Computed values

We ran DFT-r2SCAN on BiGaWO6 (space group P312, No. 149) and found that its mass per unit volume is 8.13 g/cc, its ΔE vs. competing phases is 58 meV per atom and its cohesive energy of the solid is 5.31 eV/atom.
We ran DFT-r2SCAN on Y3AlO (space group Pm-3m, No. 221) and found that its mass per unit volume is 4.89 g/cc, its ΔE vs. competing phases is 12 meV per atom, its cohesive energy of the solid is 5.24 eV/atom and its Fermi-level density of states is 0.57 per eV per atom.
We ran r2SCAN+rVV10 on CaEuSnCl6 (space group P-6, No. 174) and found that its mass per unit volume is 4.10 g/cc and its cohesive energy of the solid is 4.02 eV/atom.
When K2PdSe2 (space group Immm) is calculated with DFT-r2SCAN, the mass per unit volume is 4.20 g/cc, the ΔE vs. competing phases is -54 meV per atom and the cohesive energy of the solid is 3.23 eV/atom.
We ran DFT-r2SCAN on LaYOs4 (space group F-43m, No. 216) and found that its mass per unit volume is 14.72 g/cc, its ΔE vs. competing phases is 100 meV per atom, its cohesive energy of the solid is 6.88 eV/atom and its Fermi-level density of states is 1.07 per eV per atom.
We ran DFT-r2SCAN on Li2ZrP2 (space group P-3m1) and found that its mass per unit volume is 3.25 g/cc, its ΔE vs. competing phases is -23 meV per atom, its cohesive energy of the solid is 4.21 eV/atom and its Fermi-level density of states is 0.03 per eV per atom.
We ran DFT-r2SCAN on NaLaSnSe4 (space group P21, No. 4) and found that its mass per unit volume is 4.50 g/cc and its cohesive energy of the solid is 3.93 eV/atom.
We ran r2SCAN+rVV10 on Hf5SiBi3 (space group P63/mcm, No. 193) and found that its mass per unit volume is 13.46 g/cc, its ΔE vs. competing phases is 102 meV per atom, its cohesive energy of the solid is 5.46 eV/atom and its Fermi-level density of states is 0.48 per eV per atom.
We ran DFT-PBE on PbLaTe (space group P4/nmm, No. 129) and found that its mass per unit volume is 7.98 g/cc, its ΔE vs. competing phases is 69 meV per atom, its cohesive energy of the solid is 4.22 eV/atom and its Fermi-level density of states is 0.82 per eV per atom.
When K5Au2AsO4 (space group P-42m, No. 111) is calculated with r2SCAN+rVV10, the mass per unit volume is 4.40 g/cc, the ΔE vs. competing phases is 106 meV per atom and the cohesive energy of the solid is 3.50 eV/atom.
When NaNO2 (space group Imm2, No. 44) is calculated with DFT-r2SCAN, the mass per unit volume is 2.21 g/cc, the ΔE vs. competing phases is 29 meV per atom and the cohesive energy of the solid is 3.82 eV/atom. Experimentally, NaNO2 (Imm2) has a density of 2.168 g/cm³ (body-centered orthorhombic).
When AlOBr (space group Pmmn, No. 59) is calculated with DFT-r2SCAN, the mass per unit volume is 3.99 g/cc, the ΔE vs. competing phases is 49 meV per atom and the cohesive energy of the solid is 4.93 eV/atom.
We ran r2SCAN+rVV10 on Na4CaBi2 (space group R-3m) and found that its mass per unit volume is 4.41 g/cc, its ΔE vs. competing phases is 33 meV per atom and its cohesive energy of the solid is 2.30 eV/atom.
When BeWN2 (space group R3m, No. 160) is calculated with DFT-r2SCAN, the mass per unit volume is 10.34 g/cc, the ΔE vs. competing phases is -89 meV per atom and the cohesive energy of the solid is 6.25 eV/atom.
When PdAg15H2 (space group I4/mmm, No. 139) is calculated with DFT-r2SCAN, the mass per unit volume is 10.21 g/cc, the cohesive energy of the solid is 2.85 eV/atom and the Fermi-level density of states is 0.248 per eV per atom.
We ran DFT-PBEsol on rutile MgF2 and found that its mass per unit volume is 3.14 g/cc. Experimentally, it has a density of 3.148 g/cm³ (sellaite, artificial material).
We ran DFT-r2SCAN on Pt2HgZn (space group P4/mmm) and found that its mass per unit volume is 17.17 g/cc, its ΔE vs. competing phases is 49 meV per atom, its cohesive energy of the solid is 3.66 eV/atom and its Fermi-level density of states is 0.23 per eV per atom.
When InNbS2 (space group P-6m2, No. 187) is calculated with DFT-PBEsol, the mass per unit volume is 5.88 g/cc and the Fermi-level density of states is 0.26 per eV per atom.
When NbPO5 (space group Pc, No. 7) (no spin) is calculated with DFT-r2SCAN, the mass per unit volume is 3.41 g/cc and the cohesive energy of the solid is 6.09 eV/atom.
When La2Ni2I (space group P-6m2, No. 187) is calculated with r2SCAN+rVV10, the mass per unit volume is 6.77 g/cc, the ΔE vs. competing phases is -61 meV per atom, the cohesive energy of the solid is 4.71 eV/atom and the Fermi-level density of states is 0.87 per eV per atom.
When ThSb (space group Pm-3m) is calculated with r2SCAN+rVV10, the mass per unit volume is 10.23 g/cc, the ΔE vs. competing phases is 138 meV per atom, the cohesive energy of the solid is 5.52 eV/atom and the Fermi-level density of states is 0.52 per eV per atom.
We ran DFT-r2SCAN on NaTaO3 (space group R3m, No. 160) and found that its mass per unit volume is 6.81 g/cc and its ΔE vs. competing phases is 15 meV per atom. As measured, NaTaO3 (perovskite type, Pnma) has a density of 7.119 g/cm³ (X-ray cell volume).
We ran DFT-r2SCAN on Li2BaPb (space group F-43m, No. 216) and found that its mass per unit volume is 4.88 g/cc, its ΔE vs. competing phases is 175 meV per atom and its cohesive energy of the solid is 2.36 eV/atom.
We ran DFT-r2SCAN on PbClF (space group P-6m2, No. 187) and found that its mass per unit volume is 6.74 g/cc, its ΔE vs. competing phases is 98 meV per atom and its cohesive energy of the solid is 3.60 eV/atom. In experiments on PbClF (matlockite, P4/nmm), the density is 7.05 g/cm³.